| Crystal | Symmetry | Case | Functional | Formation energy [eV] |
|---|---|---|---|---|
| cubic indium phosphide | F4̄3m, no. 216 | V(In)× center, 32-atom host supercell, P-rich regime | r2SCAN | 4.08 |